{"formula": "cubic LiMgN (110) surface", "sg": "F4̄3m", "case": "8.8 Å thick film", "xc": "WC", "electron affinity [eV]": 2.58}
{"formula": "AlB2PAs2", "sg": "Imm2", "case": "(100) surface, 7.0 Å film", "xc": "HSE12s", "ionization energy [eV]": 5.97}
{"formula": "Th3P4-type Pa₃As₄", "case": "As-site Bi (Bi(As)), 1 of 16 replaced", "xc": "r²SCAN", "density of states within about 0.4 eV of the Fermi level [states/eV per atom]": 1.734}
{"formula": "orthorhombic KAu₃Sn₃ (100) surface", "sg": "Pmmn", "case": "7.0 Å thick film", "xc": "r²SCAN", "surface energy [J/m2]": 0.48}
{"formula": "Ni2B2ClF9", "sg": "P1", "case": "close pair", "xc": "HISS", "remark": "not the ground state", "theoretical widest gap near the Fermi level [eV]": 5.853, "theoretical gap between filled and empty levels [eV]": 5.853, "net spin moment of the cell [μB]": 8, "largest spin moment on one atom [μB]": 1.822}
{"formula": "monoclinic NbSn₃S₈", "sg": "P2/m", "xc": "r2SCAN+D3(BJ)", "volume [Å³/atom]": 22.5}
{"formula": "tetragonal Cu₃Ge (100) surface", "sg": "I4/mmm", "case": "11.0 Å thick film", "xc": "HSE06", "theoretical band gap [eV]": 0.00}
{"formula": "tetragonal Co₃Ag₂Cu₂ (100) surface", "sg": "I4mm", "case": "6.6 Å thick film", "xc": "HSE06", "net moment [μB/atom]": 0.87}
{"formula": "cubic NaBaHgBi (110) surface", "sg": "F4̄3m", "case": "14.1 Å thick film", "xc": "r2SCAN+SOC", "ionization energy [eV]": 3.20}
{"formula": "rhombohedral MgIn₂SnO₆", "sg": "R3", "xc": "r²SCAN", "energy of formation [eV/atom]": -2.10}
{"formula": "rhombohedral Y₈GaP₃Se₄", "sg": "R3̄m", "case": "Se-site Te (Te(Se)) (site 2 of 2), 1 of 8 replaced", "xc": "r²SCAN", "substitution energy [eV]": 1.13}
{"formula": "monoclinic Co₈Ni₃", "sg": "C2/m", "xc": "r2SCAN+rVV10", "density of states within about 0.4 eV of the Fermi level [states/eV per atom]": 0.835, "spin polarisation near the Fermi level [%]": -68.75, "largest spin moment on one atom [μB]": 1.979}
{"formula": "Zr2MoRh", "sg": "Fm-3m", "xc": "PET-MAD-S 1.6 (machine-learned potential)", "bulk modulus [GPa]": 145}
{"formula": "BaSrSnO4", "sg": "Cmcm", "xc": "r2SCAN-L", "remark": "doubtful", "hole mass (harmonic mean over directions) [m_e]": 1.513}
{"formula": "rhombohedral Zn₃In₂Se₆", "sg": "R3", "xc": "r²SCAN", "lattice constant a [Å]": 7.006, "lattice constant c [Å]": 19.99}
{"formula": "hexagonal PdAg₃", "sg": "P6₃/mmc", "case": "neutral Pd monovacancy (V(Pd)), palladium-rich, 24 atoms/cell", "xc": "r²SCAN", "defect formation energy [eV]": 1.03}
{"formula": "V2MnRu3", "sg": "P4/mmm", "xc": "HSE06", "remark": "not the ground state", "density of states within about 0.2 eV of the Fermi level [states/eV per atom]": 0.354, "spin polarisation near the Fermi level [%]": 58.10, "largest spin moment on one atom [μB]": 4.100}
{"formula": "tetragonal CaZn₂GaAl", "sg": "I4̄m2", "case": "Zn-site In (In(Zn)), 1 of 10 replaced", "xc": "r²SCAN", "density of states within about 0.4 eV of the Fermi level [states/eV per atom]": 0.304}
{"formula": "monoclinic Zr₂CoGa (010) surface", "sg": "P2₁/m", "case": "11.3 Å thick film", "xc": "r2SCAN+rVV10", "work function [eV]": 3.97}
{"formula": "LiMg2InSe4", "sg": "Ama2", "xc": "r²SCAN", "density [g/cm³]": 3.854, "mean distance to the nearest neighbour [Å]": 2.534, "lattice constant a [Å]": 8.381, "lattice constant b [Å]": 8.381, "lattice constant c [Å]": 11.93, "mean distance from Li to its 4 nearest neighbours [Å]": 2.545}
{"formula": "rhombohedral Ag₄Sn₂Se₅ (101̄1) surface", "sg": "R3̄m", "case": "7.2 Å thick film", "xc": "BLYP", "remark": "doubtful: it includes the strain energy of another functional's geometry", "surface energy [J/m2]": 0.06}
{"formula": "cubic perovskite O₃RbU", "case": "rubidium-site potassium, 1/8 substitution", "xc": "HSE06", "theoretical gap between filled and empty levels [eV]": 3.402, "net spin moment of the cell [μB]": 8, "largest spin moment on one atom [μB]": 0.877}
{"formula": "hexagonal TiCoSi", "sg": "P6̄2m", "case": "Co-site Li (Li(Co)), 1 of 9 replaced", "xc": "PBEsol", "density of states within about 0.4 eV of the Fermi level [states/eV per atom]": 0.702}
{"formula": "MgPSe₃", "case": "P-site Si (Si(P)) in a sheet, x_Si = 7.14%", "xc": "PBEsol", "remark": "doubtful", "net spin moment of the cell [μB]": 0.440, "largest spin moment on one atom [μB]": 0.024}